Crystal	Space group	Case	measured	Method	Result
PdC	Fm-3m	-	-	PBE	calculated density 9.044 g/cm^3; avg. NN distance r_NN 2.215 angstrom; a-axis length 4.431 angstrom; average nearest-neighbor distance at the 6-coordinate Pd site 2.215 angstrom
Pd2GeSi	Pmm2	-	-	PBE	calculated density 7.716 g/cm^3; avg. NN distance r_NN 2.516 angstrom; a-axis length 2.832 angstrom; cell parameter along the b axis 3.754 angstrom; lattice parameter c 6.348 angstrom; average nearest-neighbor distance at the 8-coordinate Pd site 2.637 angstrom
β-Si3N4	P63/m	at 4 GPa, started as P63	Si3N4 (P63/m) at ambient pressure: density = 3.21 g/cm³ (ceramic, 298 K, hot-pressed with 1% MgO, buoyancy)	PBEsol	calculated density 3.227 g/cm^3; avg. NN distance r_NN 1.728 angstrom; shortest Si–X distance (X any atom) 1.725 angstrom
Zr₂WC	P6₃/mmc	-	-	PBEsol	calculated density 9.813 g/cm^3; avg. NN distance r_NN 2.447 angstrom; a-axis length 3.137 angstrom; lattice parameter c 15.03 angstrom; average nearest-neighbor distance at the 12-coordinate W site 3.074 angstrom
CuScO2	P-6m2	-	-	PBEsol	calculated density 4.845 g/cm^3; avg. NN distance r_NN 2.092 angstrom; a-axis length 3.623 angstrom; lattice parameter c 4.236 angstrom; average nearest-neighbor distance at the 4-coordinate Sc site 2.098 angstrom
Ni₃Au₃Sn₂	Pm	-	-	PBEsol	calculated density 13.31 g/cm^3; avg. NN distance r_NN 2.588 angstrom; a-axis length 5.436 angstrom; cell parameter along the b axis 4.232 angstrom; lattice parameter c 5.450 angstrom; angle between the a and c axes of the conventional cell 92.15 °
GeSc₂Se₂Te₂	R3m	-	-	rev-vdW-DF2	calculated density 5.036 g/cm^3; avg. NN distance r_NN 2.723 angstrom; a-axis length 3.966 angstrom; lattice parameter c 41.81 angstrom; average nearest-neighbor distance at the 6-coordinate Sc site 2.824 angstrom
LiCdPdSn	F4̄3m	-	-	PBEsol	calculated density 8.336 g/cm^3; avg. NN distance r_NN 2.814 angstrom; a-axis length 6.499 angstrom; average nearest-neighbor distance at the 8-coordinate Pd site 2.814 angstrom
Y₃InN₄	Pm3̄m	-	-	PBEsol	calculated density 6.503 g/cm^3; avg. NN distance r_NN 2.408 angstrom; a-axis length 4.816 angstrom; average nearest-neighbor distance at the 6-coordinate Y site 2.408 angstrom
BaC2	R-3m	-	BaC2 (tetragonal, I4/mmm): density = 3.895 g/cm³ (X-ray)	PBE	calculated density 4.567 g/cm^3; avg. NN distance r_NN 1.870 angstrom; a-axis length 5.226 angstrom; lattice parameter c 7.442 angstrom; shortest Ba–X distance (X any atom) 3.078 angstrom
B₂AsSb	P4̄m2	-	-	PBEsol	calculated density 5.764 g/cm^3; avg. NN distance r_NN 2.141 angstrom; a-axis length 3.538 angstrom; lattice parameter c 5.025 angstrom; average nearest-neighbor distance at the 4-coordinate B site 2.171 angstrom
Cu2SeP	R-3m	-	-	PBEsol	calculated density 6.643 g/cm^3; avg. NN distance r_NN 2.418 angstrom; a-axis length 3.538 angstrom; lattice parameter c 16.40 angstrom; average nearest-neighbor distance at the 6-coordinate Cu site 2.461 angstrom
LuYCu₆	R3̄m	-	-	PBEsol	calculated density 8.334 g/cm^3; avg. NN distance r_NN 2.516 angstrom; a-axis length 4.125 angstrom; lattice parameter c 26.17 angstrom; mean first-shell distance ⟨R⟩ for the Cu site 2.798 angstrom
HfTa₂Nb₂C₅	P1̄	C2/m-type ordering	-	PBEsol	calculated density 11.67 g/cm^3; avg. NN distance r_NN 2.223 angstrom
InAlBi₂	Pmmm	-	-	PBE	calculated density 8.143 g/cm^3; avg. NN distance r_NN 3.085 angstrom; a-axis length 3.386 angstrom; cell parameter along the b axis 5.464 angstrom; lattice parameter c 6.169 angstrom; average nearest-neighbor distance at the 8-coordinate Bi site 3.225 angstrom
SnSSe	R3m	-	-	PBE+D3(BJ)	calculated density 5.627 g/cm^3; avg. NN distance r_NN 2.711 angstrom; a-axis length 3.729 angstrom; lattice parameter c 16.89 angstrom; average nearest-neighbor distance at the 6-coordinate Sn site 2.727 angstrom
CuBrI	P4̄m2	-	-	PBE+D3(BJ)	calculated density 5.322 g/cm^3; avg. NN distance r_NN 2.458 angstrom; a-axis length 3.805 angstrom; lattice parameter c 11.65 angstrom; average nearest-neighbor distance at the 4-coordinate Cu site 2.458 angstrom
PbCaZrSnO₆	F4̄3m	-	-	PBE	calculated density 6.529 g/cm^3; avg. NN distance r_NN 2.229 angstrom; a-axis length 8.256 angstrom; average nearest-neighbor distance at the 6-coordinate Sn site 2.054 angstrom
Zr₂S₃Se	P3m1	-	-	rev-vdW-DF2	calculated density 4.226 g/cm^3; avg. NN distance r_NN 2.587 angstrom; a-axis length 3.686 angstrom; lattice parameter c 11.95 angstrom; average nearest-neighbor distance at the 6-coordinate Zr site 2.599 angstrom
MgO	P42/mnm	-	MgO (Fm-3m): density = 3.58 g/cm³ (Irtran 5)	PBE	calculated density 2.634 g/cm^3; avg. NN distance r_NN 1.969 angstrom; a-axis length 5.558 angstrom; lattice parameter c 3.290 angstrom; average nearest-neighbor distance at the 4-coordinate Mg site 1.992 angstrom
MgAg3	P63/mmc	-	-	PBE	calculated density 8.025 g/cm^3; avg. NN distance r_NN 2.936 angstrom; a-axis length 5.875 angstrom; lattice parameter c 4.817 angstrom; average nearest-neighbor distance at the 12-coordinate Ag site 2.942 angstrom
PbSi2N4	I-42d	-	-	PBE	calculated density 6.279 g/cm^3; avg. NN distance r_NN 1.817 angstrom; a-axis length 6.921 angstrom; lattice parameter c 7.054 angstrom; average nearest-neighbor distance at the 4-coordinate Pb site 2.151 angstrom
MnCoAlSn	F4̄3m	-	-	PBE	calculated density 7.089 g/cm^3; avg. NN distance r_NN 2.703 angstrom; a-axis length 6.242 angstrom; average nearest-neighbor distance at the 8-coordinate Co site 2.703 angstrom
TaPtSi₂	P4/mmm	-	-	PBEsol	calculated density 12.42 g/cm^3; avg. NN distance r_NN 2.661 angstrom; a-axis length 4.233 angstrom; lattice parameter c 3.225 angstrom; average nearest-neighbor distance at the 12-coordinate Ta site 2.771 angstrom
GeSiC2	P3m1	P3m1 order with 12% unlike pairs	-	PBEsol	calculated density 4.630 g/cm^3; avg. NN distance r_NN 1.920 angstrom; a-axis length 3.159 angstrom; lattice parameter c 20.70 angstrom
Y5LuTa2O14	C2/m	-	-	PBEsol	calculated density 7.105 g/cm^3; avg. NN distance r_NN 2.079 angstrom; a-axis length 7.239 angstrom; cell parameter along the b axis 10.49 angstrom; lattice parameter c 7.422 angstrom; angle between the a and c axes of the conventional cell 90.02 °
MnIrNiIn	F-43m	-	-	PBEsol	calculated density 12.16 g/cm^3; avg. NN distance r_NN 2.652 angstrom; a-axis length 6.125 angstrom; average nearest-neighbor distance at the 8-coordinate Ir site 2.652 angstrom
Ga₄Al₃As₆Bi	I4̄m2	-	-	PBEsol	calculated density 5.045 g/cm^3; avg. NN distance r_NN 2.483 angstrom; a-axis length 4.073 angstrom; lattice parameter c 40.41 angstrom; average nearest-neighbor distance at the 4-coordinate Bi site 2.665 angstrom
PdNiGeSi	P21/m	-	-	PBEsol	calculated density 7.945 g/cm^3; avg. NN distance r_NN 2.359 angstrom; a-axis length 5.406 angstrom; cell parameter along the b axis 3.428 angstrom; lattice parameter c 5.997 angstrom; angle between the a and c axes of the conventional cell 90.35 °
Hf₄Co₇Ge₆	Im3̄m	+1.5% (110) biaxial strain	-	PBE	calculated density 10.55 g/cm^3; avg. NN distance r_NN 2.506 angstrom; shortest bond length from Ge to its first coordination sphere 2.405 angstrom; d_max from Ge to its first coordination shell 2.539 angstrom
Cu2InGaO4	P-3m1	-	-	PBEsol	calculated density 6.384 g/cm^3; avg. NN distance r_NN 1.896 angstrom; a-axis length 3.129 angstrom; lattice parameter c 11.52 angstrom; average nearest-neighbor distance at the 6-coordinate Ga site 2.043 angstrom
Cd₄Hg₂S₃Se₃	P3̄m1	-	-	r2SCAN	calculated density 7.450 g/cm^3; avg. NN distance r_NN 2.777 angstrom; a-axis length 3.960 angstrom; lattice parameter c 19.43 angstrom; average nearest-neighbor distance at the 6-coordinate Hg site 2.791 angstrom